First-principles data

[r2SCAN meta-GGA] intermetallic V3PdPt4 (Pmmm): max. atomic-sphere spin moment ms = 1.69 μB
[r2SCAN+U] CuMg14ZnO16 (copper magnesium zinc oxide) (Pmmm): max. atomic-sphere spin moment ms = 0.69 μB
[r2SCAN meta-GGA] Am (americium) (Fm-3m): max. atomic-sphere spin moment ms = 7.01 μB
[r2SCAN meta-GGA] intermetallic V4MnRu (Cmmm): max. atomic-sphere spin moment ms = 1.89 μB
[r2SCAN meta-GGA] intermetallic Mn6Fe7 (R-3m): max. atomic-sphere spin moment ms = 3.80 μB
[r2SCAN meta-GGA] Co2RhSe4 (P-1): max. atomic-sphere spin moment ms = 1.27 μB
[r2SCAN meta-GGA] YFeRuGe2 (yttrium iron ruthenium germanide) (I-4m2): max. atomic-sphere spin moment ms = 2.79 μB
[r2SCAN meta-GGA] GaCr5S8 (gallium chromium sulfide) (Cm): max. atomic-sphere spin moment ms = 2.72 μB
[r2SCAN meta-GGA] K2RuTe3O12 (R-3m): max. atomic-sphere spin moment ms = 1.14 μB
[r2SCAN+U] Sr4CoRuO8 (strontium cobalt ruthenium oxide) (Cmmm): max. atomic-sphere spin moment ms = 2.98 μB
[r2SCAN meta-GGA] NaBa2Cu3O6 (sodium barium copper oxide) (Fmmm): max. atomic-sphere spin moment ms = 0.59 μB, energy of the most stable non-altermagnetic spin configuration with respect to the most stable altermagnetic one = -16 meV per magnetic atom
[r2SCAN meta-GGA] intermetallic Mn3Co2 (R-3m): max. atomic-sphere spin moment ms = 3.41 μB
[r2SCAN+rVV10] Cu2FeGeTe4 (I-42m): max. atomic-sphere spin moment ms = 3.24 μB
[r2SCAN+U] Ba2ZnNpO6 (Fm-3m): max. atomic-sphere spin moment ms = 1.06 μB
[r2SCAN meta-GGA] Ra2NiN2 (radium nickel nitride) (I4/mmm): max. atomic-sphere spin moment ms = 1.03 μB
[r2SCAN meta-GGA] AcUPO2 (Cmcm): max. atomic-sphere spin moment ms = 1.35 μB, energy of the most stable non-altermagnetic spin configuration with respect to the most stable altermagnetic one = -0.2 meV per magnetic atom
[r2SCAN+U] Mn3Ga2O8 (manganese gallium oxide) (C2/m): max. atomic-sphere spin moment ms = 3.29 μB
[r2SCAN+U] Ni2As2O7 (P1): max. atomic-sphere spin moment ms = 1.73 μB
[r2SCAN meta-GGA] Y3Co5B2 (yttrium cobalt boride) (P4/mbm): max. atomic-sphere spin moment ms = 1.00 μB, average spin splitting within 1 eV below the valence band maximum = 0.020 eV, mean spin-splitting energy over the first 1 eV of the unoccupied bands = 0.039 eV
[r2SCAN meta-GGA] intermetallic Mn2Zn6Al (Fmmm): max. atomic-sphere spin moment ms = 3.48 μB
[r2SCAN meta-GGA] CeCu2Si2 (I4/mmm): max. atomic-sphere spin moment ms = 0.80 μB; vs lab value: ordered moment 0.1 μB (ThCr2Si2 type, for Ce, A-type, slight Si excess, spin-density wave, approximate)
[r2SCAN+rVV10] Ba2MnGaS5 (barium manganese gallium sulfide) (Cmc21): max. atomic-sphere spin moment ms = 3.68 μB, average spin splitting within 1 eV below the valence band maximum = 0.006 eV, mean spin-splitting energy over the first 1 eV of the unoccupied bands = 0.00 eV, energy of the most stable non-altermagnetic spin configuration with respect to the most stable altermagnetic one = 0.6 meV per magnetic atom
[r2SCAN meta-GGA] Mn2AuN (manganese gold nitride) (P21/m): max. atomic-sphere spin moment ms = 3.54 μB
[r2SCAN+U+rVV10] Cu(NH3)2CO3 (P21/c): max. atomic-sphere spin moment ms = 0.65 μB, energy of the most stable non-altermagnetic spin configuration with respect to the most stable altermagnetic one = -0.9 meV per magnetic atom
[r2SCAN meta-GGA] Ti2CoIn (P4/mmm): max. atomic-sphere spin moment ms = 1.69 μB
[r2SCAN+rVV10] K3AcPu2Te6 (potassium actinium plutonium telluride) (C2/m): max. atomic-sphere spin moment ms = 4.98 μB
[r2SCAN+U] NaMnZr2F11 (sodium manganese zirconium fluoride) (C2/m): max. atomic-sphere spin moment ms = 4.28 μB
[r2SCAN meta-GGA] TiFeIn5 (P4/mmm): max. atomic-sphere spin moment ms = 2.44 μB
[r2SCAN meta-GGA] Ta4Fe7Si6 (tantalum iron silicide) (Im-3m): max. atomic-sphere spin moment ms = 1.57 μB, energy of the most stable non-altermagnetic spin configuration with respect to the most stable altermagnetic one = -39 meV per magnetic atom
[r2SCAN+U+rVV10] CsTlCo2Br6 (cesium thallium cobalt bromide) (C2/c): max. atomic-sphere spin moment ms = 2.59 μB, energy of the most stable non-altermagnetic spin configuration with respect to the most stable altermagnetic one = -0.6 meV per magnetic atom
[r2SCAN meta-GGA] VFeP (vanadium iron phosphide) (Pnma): max. atomic-sphere spin moment ms = 0.66 μB
[r2SCAN+U] Cs2KCu2F7 (I4/mmm): max. atomic-sphere spin moment ms = 0.80 μB